formula; system; functional; remark; area-normalised count of contacts from film oxygen to electrode hafnium [per nm²]; min. contact length (film O to electrode Hf) [Å]; average O(film)–Hf(electrode) contact distance [Å]; Hf(film)–Hf(electrode) contacts per unit interface area [per nm²]; minimum Hf–Hf contact distance across the film/electrode interface [Å]; mean Hf–Hf contact length across the film/electrode interface [Å]
a shorted capacitor of polar (Pca21) HfO2 (001) between Hf-ended HfN(111) electrodes; 8 cation planes thick, rock-salt HfN strained to fit the film, abrupt single-domain model, polarization counted from cubic fluorite, at the interface that the polarization points toward; r2SCAN+rVV10; "not checked against measurements; the electrode is strained by up to 5.8%"; 12.7; 2.14; 2.27; 30.6; 2.94; 3.44